DFT results

Formula	Case	Method	Remark	¹⁷O quadrupole coupling constant (C_Q) [MHz]
reduced-density amorphous InGaZnO$_4$ (ρ = 4.75 g cm⁻³)	O atom (bonded to 1 In and 2 Ga; 3.51 Å from the defect) at interstitial H (charge +1; as a hydroxyl; nearest metals Ga at 2.4 Å, Zn at 2.6 Å, Ga at 3.2 Å, In at 3.2 Å and Ga at 3.4 Å)	HSE06 on r²SCAN geometries	such values missed their lab check; a learned potential made the glass; includes a lasting rearrangement of the glass	5.11